Calculated properties

Task: estimate the RPBE//r2SCAN+rVV10 result for the reaction O-SiPh(OMe)2* + H2O + H2O → O-SiPh(OH)(OMe)* + MeOH + H2O (co-reactant's ligand exchange; following O-H* + SiPh(OMe)3 → O-SiPh(OMe)2* + MeOH; the grafted Si is bonded to one O of the surface) on α-cristobalite SiO2(101) with 4.9 single Si-OH groups per nm² (1.63 nm² cell) (remark: r2SCAN+rVV10 missed its lab check on barriers; a higher saddle may lie on the way).
Answer: activation barrier (from the adsorbed state) 1.41 eV, transition-state energy (relative to the separated reactants) 0.79 eV, reverse barrier (from the adsorbed products) 0.95 eV and overall barrier (largest rise from any state to a later one, desorption included) 1.48 eV

Task: estimate the HSE06-D3(BJ)//r2SCAN+rVV10 with a ωB97M-V cluster correction result for the etch step (*Si)(*SiH)2SiBr + HF(g) → (*Si)(*SiH)SiBrF + *SiH2 (HF breaking the Si-Si chain bond) on Si(110) surface with each topmost Si atom bonded to one H atom (1.25 nm² cell) (remark: r2SCAN+rVV10 missed its lab check on barriers).
Answer: activation barrier (from the adsorbed state) 2.45 eV, transition-state energy (relative to the separated reactants) 2.24 eV and reverse barrier 1.96 eV